DFT results

Crystal & Case & Method & Remark & Result \\
\hline
vitreous SnO$_{2}$ & reaction Sn-O + CH3OH → Sn-OCH3 + H-O of one molecule with one Sn-O bond, one bond selected for low E$_{TS}$, r = 1.93 Å, CN(attacked Sn) = 5 O, CN(leaving O) = 2 Sn, θ(Sn–O–Sn) = 141° & r2SCAN+rVV10 & barely checked against measurements; a learned potential made the glass; other bonds change too; probably about 0.2 eV too low, to judge by coupled cluster on molecules; the search is unsure in glasses with a metal; the attacked bond doesn't fully break & energy of the activated complex relative to the free gas and the bare glass 1.33 eV; barrier height from the molecule's lowest-energy configuration adjacent to the bond 0.61 eV \\
hydroxylated α-cristobalite SiO$_{2}$(101) (single silanols, 4.9 OH/nm²) & reaction Mg-O-H* + AlMe3 → Mg-O-AlMe2* + CH4 (next cycle's ligand exchange; following O-H* + MgCp2 → O-Mg(C5H5)* + CpH and then O-Mg(C5H5)* + H2O → O-Mg(OH)* + CpH; the grafted Mg is bonded to two O and one OH of the surface), lateral cell size 1.63 nm² & RPBE//r2SCAN+rVV10 & r2SCAN+rVV10 missed its lab check on barriers; the reference surface relaxed to a lower form; the starting fragment isn't quite the equation's; the surface rearranged as it relaxed & relative energy of the TS (separated reactants = 0) 0.40 eV; E(TS) − E(adsorbed products) 1.35 eV \\
amorphous SiBCN with 8% H (modelled as Si28B24N54C8H10) & reaction Si-N + CH3OH → Si-OCH3 + H-N of one molecule with one Si-N bond, at one 1.78 Å bond picked as typical, with the attacked Si bonded to 4 N, and the leaving N to 3 Si at angles of 111° and 122° to the bond & r2SCAN on r2SCAN+rVV10 geometries & barely checked against measurements; the glass is a bond-switching model; other bonds change too; this glass's gap and easiest reactions may be those of defects; probably about 0.2 eV too low, to judge by coupled cluster on molecules & energy of the activated complex relative to the free gas and the bare glass 2.64 eV; barrier height from the molecule's lowest-energy configuration adjacent to the bond 0.87 eV \\
clean GaAs(110) surface & reaction PH3(g) → PH2* + H* (dissociative adsorption; PH2 goes to the In atom and H to the As atom) at two bonded surface atoms (bare In and bare As), lateral cell area of 1.35 nm² & HSE06-D3(BJ)//r2SCAN+rVV10 & r2SCAN+rVV10 missed its lab check on barriers & saddle-point energy relative to the separated reactants 0.66 eV; backward reaction barrier 1.26 eV \\
amorphous GeS2 & reaction Ge-S + H2S → Ge-SH + H-S of one molecule with one Ge-S bond, at one 2.42 Å bond picked for a low product, with the attacked Ge bonded to 2 S, and the leaving S to 2 Ge at an angle of 89° to the bond & rev-vdW-DF2 on r2SCAN+rVV10 geometries & barely checked against measurements; a learned potential made the glass; probably about 0.2 eV too low, to judge by coupled cluster on molecules; leaves out any barrier to the bond's final parting & energy of the activated complex relative to the free gas and the bare glass 0.80 eV; barrier height from the molecule's lowest-energy configuration adjacent to the bond 0.40 eV \\
Si(110) surface with each topmost Si atom bonded to one F atom & etch step (*Si)(*SiF)2SiF + Cl(g) → (*Si)(*SiF)SiClF + *SiF• (Cl• breaking the Si-Si chain bond), 1.25 nm² slab model & r2SCAN+rVV10 & this method missed its lab check on barriers; a barrierless path may exist; a lower path may exist; any barrier to the etchant's arrival is left out; other bonds change too; semilocal DFT tends to lower or remove radicals' barriers; the saddle covers only a later part of the step; the saddle may be that of another motion; without the halogen atom's spin-orbit coupling & relative TS energy (separated reactants = 0) -0.15 eV \\
BSG (Si$_{30}$B$_{8}$O$_{72}$, B:Si = 4:15) & reaction Si-O + HCl → Si-Cl + H-O of one molecule with one Si-O bond, one bond selected for low E$_{TS}$, r = 1.62 Å, CN(attacked Si) = 4 O, CN(leaving O) = 2 Si, θ(Si–O–Si) = 127° & rev-vdW-DF2 on r2SCAN+rVV10 geometries & barely checked against measurements; the glass is a bond-switching model; probably about 0.2 eV too low, to judge by coupled cluster on molecules & energy of the activated complex relative to the free gas and the bare glass 0.82 eV; barrier height from the molecule's lowest-energy configuration adjacent to the bond 1.25 eV \\
vitreous GeSe & reaction Ge-Ge + HF → Ge-F + H-Ge of one molecule with one Ge-Ge bond, at one representative 2.5 Å bond, attacked Ge coordinated to 2 Se and 2 Ge, leaving Ge coordinated to 2 Se and 2 Ge at 92°, 99° and 144° to that bond & r2SCAN+rVV10 & barely checked against measurements; a learned potential made the glass; probably about 0.2 eV too low, to judge by coupled cluster on molecules & energy of the activated complex relative to the free gas and the bare glass 1.52 eV; barrier height from the molecule's lowest-energy configuration adjacent to the bond 2.02 eV \\
a-SiOCN containing 11 at.% H (Si$_{40}$O$_{40}$N$_{18}$C$_{10}$H$_{14}$ cell) & reaction Si-O + H2S → Si-SH + H-O of one molecule with one Si-O bond, one typical bond, r = 1.62 Å, θ(Si–O–Si) = 120°, nearest neighbors of attacked Si: 3 O and 1 N, of leaving O: 2 Si & r2SCAN on r2SCAN+rVV10 geometries & barely checked against measurements; the glass is a bond-switching model; probably about 0.2 eV too low, to judge by coupled cluster on molecules; the attacked bond doesn't fully break & energy of the activated complex relative to the free gas and the bare glass 3.04 eV; barrier height from the molecule's lowest-energy configuration adjacent to the bond 3.15 eV \\
hydrogenated amorphous silicon carbonitride (SiCN:H) with 21% H (modelled as Si46N32C26H28) & reaction Si-H + H2 → Si-H + H2 of one molecule with one Si-H bond, lowest found in a search over such bonds & rev-vdW-DF2 on r2SCAN+rVV10 geometries & barely checked against measurements; the glass is a bond-switching model; this glass's gap and easiest reactions may be those of defects; probably about 0.2 eV too low, to judge by coupled cluster on molecules & energy of the activated complex relative to the free gas and the bare glass 2.11 eV \\
clean InN(0001)-(2×2) surface with In adatoms & reaction N2H4(g) → N2H3* + H* (dissociative adsorption; N2H3 goes to the In rest atom and H to the In adatom) at an adatom and the nearest rest atom (bare In and bare In), lateral cell area of 1.30 nm² & RPBE//r2SCAN+rVV10 & r2SCAN+rVV10 missed its lab check on barriers; its electronic state is in doubt & saddle-point energy relative to the separated reactants 0.50 eV; backward reaction barrier 0.85 eV \\
vitreous HfSiO$_{4}$ & reaction Si-O + NH3 → Si-NH2 + H-O of one molecule with one Si-O bond, one site chosen for a low-lying TS, bond length 1.59 Å, attacked Si neighbors: 4 O, leaving O neighbors: 1 Si + 1 Hf, Si–O–Hf angle: 117° & r2SCAN+rVV10 & barely checked against measurements; a learned potential made the glass; other bonds change too; probably about 0.2 eV too low, to judge by coupled cluster on molecules; the search is unsure in glasses with a metal; the attacked bond doesn't fully break & energy of the activated complex relative to the free gas and the bare glass -0.09 eV \\
hydrogenated amorphous silicon (a-Si:H) containing 10% hydrogen (H$_{12}$Si$_{108}$ supercell) & reaction Si-H + CH3OH → Si-OCH3 + H2 of one molecule with one Si-H bond, single 1.5 Å Si–H bond, a low-TS choice, attacked Si with r(Si–H) = 1.50 Å and r(Si–Si) = 2.32, 2.36, 2.37 Å, leaving H linked to 1 Si & rev-vdW-DF2 on r2SCAN+rVV10 geometries & barely checked against measurements; a learned potential made the glass; some cells of the glass have a lower form; probably about 0.2 eV too low, to judge by coupled cluster on molecules & energy of the activated complex relative to the free gas and the bare glass 1.19 eV \\
amorphous Y2Si2O7 & reaction Si-O + HF → Si-F + H-O of one molecule with one Si-O bond, mean over 2 typical bonds & r2SCAN+rVV10 & barely checked against measurements; a learned potential made the glass; probably about 0.2 eV too low, to judge by coupled cluster on molecules; the search is unsure in glasses with a metal; many such bonds gave no path; at some sites a higher saddle may lie on the way; at some sites the H passes by way of another atom & energy of the activated complex relative to the free gas and the bare glass 1.22 eV \\
vitreous GeSe$_{2}$ & reaction Ge-Se + H2S → Ge-SH + H-Se of one molecule with one Ge-Se bond, attack on Ge bonded to 4 Se, cleaving one typical 2.36 Å bond to Se that bridges 2 Ge at 102° & r2SCAN+rVV10 & barely checked against measurements; a learned potential made the glass; probably about 0.2 eV too low, to judge by coupled cluster on molecules & energy of the activated complex relative to the free gas and the bare glass 1.00 eV; barrier height from the molecule's lowest-energy configuration adjacent to the bond 0.57 eV \\
vitreous La$_{2}$Hf$_{2}$O$_{7}$ & reaction Hf-O + H2 → Hf-H + H-O of one molecule with one Hf-O bond, at one 2.15 Å bond picked for a low transition state and for a low product, with the attacked Hf bonded to 6 O, and the leaving O to 2 Hf and 2 La at angles of 90°, 123° and 126° to the bond & PBE0-D3(BJ) on r2SCAN+rVV10 geometries & barely checked against measurements; a learned potential made the glass; other bonds change too; probably about 0.2 eV too low, to judge by coupled cluster on molecules; the search is unsure in glasses with a metal; the energy may include a settling of the glass & energy of the activated complex relative to the free gas and the bare glass 0.50 eV \\
amorphous silicon oxycarbide with 9% C and no H (modelled as Si42C10O64) & reaction Si-O + CH3OH → Si-OCH3 + H-O of one molecule with one Si-O bond, at one 1.67 Å bond picked for a low transition state, with the attacked Si bonded to 4 O, and the leaving O to 2 Si at an angle of 158° to the bond & rev-vdW-DF2 on r2SCAN+rVV10 geometries & barely checked against measurements; the glass is a bond-switching model; probably about 0.2 eV too low, to judge by coupled cluster on molecules & energy of the activated complex relative to the free gas and the bare glass -0.35 eV \\
porous carbon-doped oxide (SiCOH) with a methyl-to-silicon ratio of 2:3 (Si$_{27}$C$_{18}$O$_{45}$H$_{54}$ supercell) & reaction Si-CH3 + CH3OH → Si-OCH3 + CH4 of one molecule with one Si-CH3 bond, a single typical 1.83 Å bond between the attacked Si (bound to 3 O, 1 C) and the leaving C (bound to 3 H, 1 Si, angles to the bond 110°, 110°, 112°) & PBE0-D3(BJ) on r2SCAN+rVV10 geometries & barely checked against measurements; the glass is a bond-switching model; probably about 0.2 eV too low, to judge by coupled cluster on molecules & energy of the activated complex relative to the free gas and the bare glass 1.73 eV; barrier height from the molecule's lowest-energy configuration adjacent to the bond 2.20 eV \\
vitreous La$_{2}$Si$_{2}$O$_{7}$ & reaction La-O + H2S → La-SH + H-O of one molecule with one La-O bond, one scissile bond of 2.64 Å chosen for a low-energy transition state and product, 9 O around the attacked La, 3 La around the leaving O at 95° and 138° to the scissile bond & r2SCAN+rVV10 & barely checked against measurements; a learned potential made the glass; other bonds change too; probably about 0.2 eV too low, to judge by coupled cluster on molecules; the search is unsure in glasses with a metal; the attacked bond doesn't fully break & energy of the activated complex relative to the free gas and the bare glass -0.48 eV; barrier height from the molecule's lowest-energy configuration adjacent to the bond 0.18 eV \\
silicon-rich amorphous SiN:H network in which H makes up 13% of the atoms (Si$_{52}$N$_{56}$H$_{16}$ cell) & reaction Si-Si + HCl → Si-Cl + H-Si of one molecule with one Si-Si bond, one typical site, d(Si–Si) = 2.41 Å, attacked Si coordination 1 H + 2 N + 1 Si, leaving Si coordination 3 N + 1 Si, angles to the bond at the leaving atom 107°, 110°, 111° & rev-vdW-DF2 on r2SCAN+rVV10 geometries & barely checked against measurements; the glass is a bond-switching model; other bonds change too; probably about 0.2 eV too low, to judge by coupled cluster on molecules & energy of the activated complex relative to the free gas and the bare glass 2.26 eV; barrier height from the molecule's lowest-energy configuration adjacent to the bond 0.68 eV \\
vitreous Zr$_{2}$Al$_{2}$O$_{7}$ & reaction Zr-O + H2 → Zr-H + H-O of one molecule with one Zr-O bond, minimum from a search over such bonds & PBE0-D3(BJ) on r2SCAN+rVV10 geometries & barely checked against measurements; a learned potential made the glass; probably about 0.2 eV too low, to judge by coupled cluster on molecules; the search is unsure in glasses with a metal & energy of the activated complex relative to the free gas and the bare glass 0.92 eV \\
phosphosilicate glass with one P to eight Si (modelled as Si32P4O74) & reaction P=O + H2 → P(H)-OH of one molecule with one P=O bond, at one 1.45 Å bond picked as typical, with the attacked P bonded to O at 1.45, O at 1.55, O at 1.58 and O at 1.58 Å, and the double bond's O to 1 P & rev-vdW-DF2 on r2SCAN+rVV10 geometries & barely checked against measurements; the glass is a bond-switching model; probably about 0.2 eV too low, to judge by coupled cluster on molecules & energy of the activated complex relative to the free gas and the bare glass 2.15 eV; barrier height from the molecule's lowest-energy configuration adjacent to the bond 2.26 eV \\
3C-SiC(001)-2×1, otherwise covered with H & reaction H(g) + CH3* → CH4(g) (abstraction by a radical) at a surface Si atom, neighbouring Si atom carrying H, lateral cell area 1.52 nm² & RPBE//r2SCAN+rVV10 & r2SCAN+rVV10 missed its lab check on barriers; a higher saddle may lie on the way & saddle-point energy relative to the separated reactants 0.68 eV; reverse activation barrier measured from the adsorbed final state 2.29 eV \\
amorphous SrTiO3 & reaction Ti-O + NH3 → Ti-NH2 + H-O of one molecule with one Ti-O bond, lowest found in a search over such bonds & r2SCAN+rVV10 & barely checked against measurements; a learned potential made the glass; probably about 0.2 eV too low, to judge by coupled cluster on molecules; the search is unsure in glasses with a metal; the attacked bond doesn't fully break & energy of the activated complex relative to the free gas and the bare glass 0.12 eV \\